Computed values

A neutral Se interstitial in NaBiSe2 (R3m) (32-atom cell) was studied in PBEsol, where its total spin magnetic moment of the cell equals 2 μB and its highest spin moment of any atom equals 0.449 μB.
Within PW91, a Si2N2O(010) slab (Cmc21, No. 36) (5.5 Å film) is found to have an E_vac − E_CBM of 3.71 eV.